A neutral V$_{Nb}$ center in NbNiTi (Ima2, orthorhombic) (24-atom cell) was studied in PBEsol, where its density of states within about 0.4 eV of the Fermi energy equals 1.105 states/eV per atom.